First-principles data

## SnGe2F6 (space group C2/c)
r2SCAN + SOC results
VB spin splitting: 0.00 meV
VB spin-splitting coefficient α: 0.00 eV Å
spin splitting of the conduction band: 0.00 meV
spin-splitting parameter α of the conduction band: 0.00 eV Å

## CsPbScCl6 (space group P312)
r2SCAN + SOC results
VB spin splitting: 29 meV
spin splitting of the conduction band: 120 meV

## zirconium nitride fluoride (ZrNF) (space group P2<sub>1</sub>/c)
r2SCAN + SOC results
VB spin splitting: 0.00 meV
VB spin-splitting coefficient α: 0.00 eV Å
spin splitting of the conduction band: 0.00 meV
spin-splitting parameter α of the conduction band: 0.00 eV Å

## Br<sub>6</sub>Cs<sub>2</sub>Cu<sub>2</sub>Pd (space group C2/m)
r2SCAN + SOC results
VB spin splitting: 0.00 meV
VB spin-splitting coefficient α: 0.00 eV Å
spin splitting of the conduction band: 0.00 meV
spin-splitting parameter α of the conduction band: 0.00 eV Å

## C<sub>14</sub>H<sub>10</sub>BrN<sub>3</sub> (space group Cc)
r2SCAN + SOC results
VB spin splitting: 0.00 meV
spin splitting of the conduction band: 0.00 meV

## AcO<sub>8</sub>Rb<sub>3</sub>Ta<sub>2</sub> (space group P-3m1)
r2SCAN + SOC results
VB spin splitting: 0.00 meV
VB spin-splitting coefficient α: 0.00 eV Å
spin splitting of the conduction band: 0.00 meV
spin-splitting parameter α of the conduction band: 0.00 eV Å

## Hf<sub>3</sub>O<sub>8</sub>Pb (space group P2)
r2SCAN + SOC results
VB spin splitting: 7 meV
spin splitting of the conduction band: 0.00 meV
spin-splitting parameter α of the conduction band: 0.07 eV Å

## Tl2BaNb2O7 (space group C2/m)
r2SCAN + SOC results
VB spin splitting: 0.00 meV
VB spin-splitting coefficient α: 0.00 eV Å
spin splitting of the conduction band: 0.00 meV
spin-splitting parameter α of the conduction band: 0.00 eV Å

## zinc triflimide (ZnC<sub>4</sub>N<sub>2</sub>S<sub>4</sub>O<sub>8</sub>F<sub>12</sub>) (space group P2<sub>1</sub>/c)
r2SCAN + SOC results
VB spin splitting: 0.00 meV
VB spin-splitting coefficient α: 0.00 eV Å
spin splitting of the conduction band: 0.00 meV
spin-splitting parameter α of the conduction band: 0.00 eV Å

## C<sub>12</sub>H<sub>10</sub>O<sub>2</sub>PbS<sub>2</sub> (space group P2<sub>1</sub>/c)
r2SCAN + SOC results
VB spin splitting: 0.00 meV
VB spin-splitting coefficient α: 0.00 eV Å
spin splitting of the conduction band: 0.00 meV
spin-splitting parameter α of the conduction band: 0.00 eV Å

## C<sub>10</sub>H<sub>18</sub>O<sub>4</sub> (space group P2<sub>1</sub>/c)
r2SCAN + SOC results
VB spin splitting: 0.00 meV
VB spin-splitting coefficient α: 0.00 eV Å
spin splitting of the conduction band: 0.00 meV
spin-splitting parameter α of the conduction band: 0.00 eV Å

## O<sub>6</sub>Rh<sub>2</sub>Sr<sub>3</sub> (space group R-3c)
r2SCAN + SOC results
VB spin splitting: 0.00 meV
VB spin-splitting coefficient α: 0.00 eV Å
spin splitting of the conduction band: 0.00 meV
spin-splitting parameter α of the conduction band: 0.00 eV Å